Simulation summary

NaSbSe2 (Fdd2) by DFT-HSE06 → magnetic moment per atom 0.00 μ_B/atom
NbAgRb2Te4 (Fddd) by DFT-r2SCAN → optical dielectric constant 5.95
Al4CuLaSi2 (P4/mmm) by anisotropic Eliashberg theory in r2SCAN → anisotropic Eliashberg T_c (r2SCAN) 2.1 K
CsI2F (P4/mmm) by r2SCAN+rVV10 → I EFG V_zz 129.95 10²¹ V/m², I quadrupolar asymmetry parameter η_Q 0.00, highest pure quadrupole resonance frequency of iodine-127 648.5 MHz